First-principles data

Formula	Symmetry	Method	Remark	Highest zone-center phonon frequency [cm-1]
Ag2MnGeSe4	I-4, tetragonal	r²SCAN	without LO-TO splitting	258